[PBEsol] Ir2CuZn in P4mm, tetragonal, +1.5% strain along [100], no Poisson relaxation: average DOS within approximately ±0.2 eV of the Fermi level = 0.748 states/eV per atom, average Fermi velocity = 3.492 10⁵ m/s, elastic strain energy = 3.834 meV/atom, uniaxial stress (tension positive) = 5.886 GPa
[mBEEF] Si3C in Imm2, orthorhombic, fixed Ge3C cell: average DOS within approximately ±0.2 eV of the Fermi level = 0.051 states/eV per atom
[AM05] Ca2RhAgGa in Imm2, orthorhombic: average DOS within approximately ±0.2 eV of the Fermi level = 0.481 states/eV per atom
[LDA] Ru2Ni2Co in Immm: average DOS within approximately ±0.2 eV of the Fermi level = 1.504 states/eV per atom, spin polarization near EF = -4.98 %, highest spin moment of any atom = 0.648 μB
[LDA] ScMo5 in Cmmm, orthorhombic: average DOS within approximately ±0.2 eV of the Fermi level = 0.590 states/eV per atom
[vdW-DF3-opt1] Zn2Si in Fm-3m, cubic: average DOS within approximately ±0.2 eV of the Fermi level = 0.226 states/eV per atom, average Fermi velocity = 10.34 10⁵ m/s, Hill-averaged shear modulus GH = 21.57 GPa, E_VRH = 59.39 GPa, C11 = 100.4 GPa, C12 = 70.17 GPa
[r2SCAN+rVV10] V4Pt in C2/m, monoclinic: average DOS within approximately ±0.2 eV of the Fermi level = 1.019 states/eV per atom
[r2SCAN+rVV10] La2CoSi in R3m, rhombohedral: average DOS within approximately ±0.2 eV of the Fermi level = 0.947 states/eV per atom, average Fermi velocity = 2.506 10⁵ m/s
[HSE06] Hf2PdSi2 in Immm, orthorhombic, at 3 GPa: average DOS within approximately ±0.2 eV of the Fermi level = 0.394 states/eV per atom
[HSE06] GeSe2 in I4/mcm: average DOS within approximately ±0.2 eV of the Fermi level = 0.029 states/eV per atom
[PBEsol] Ag4TeSe5 in I4/m: average DOS within approximately ±0.2 eV of the Fermi level = 0.449 states/eV per atom, Hill-averaged shear modulus GH = 25.09 GPa, E_VRH = 68.18 GPa, C11 = 129.2 GPa, C12 = 55.70 GPa, C13 = 49.45 GPa
[r2SCAN+D3(BJ)] PtNiSe4 in P2/m: average DOS within approximately ±0.2 eV of the Fermi level = 0.391 states/eV per atom
[rSCAN] InSH in P-6m2, hexagonal: average DOS within approximately ±0.2 eV of the Fermi level = 0.264 states/eV per atom, average Fermi velocity = 5.261 10⁵ m/s
[r2SCAN] Hf2VTiN4 in Pmm2, on the lattice of Hf2ZrTiN4: average DOS within approximately ±0.2 eV of the Fermi level = 0.305 states/eV per atom, spin polarization near EF = -21.53 %, highest spin moment of any atom = 1.939 μB
[OFR2] Hf3TaO in Pm-3m, cubic, uniaxial [110] strain of +1.5%: average DOS within approximately ±0.2 eV of the Fermi level = 0.485 states/eV per atom, elastic strain energy = 2.674 meV/atom, uniaxial stress (tension positive) = 3.295 GPa
[HSE12s] Cu3Ge in Pm-3m: average DOS within approximately ±0.2 eV of the Fermi level = 0.236 states/eV per atom, average Fermi velocity = 13.16 10⁵ m/s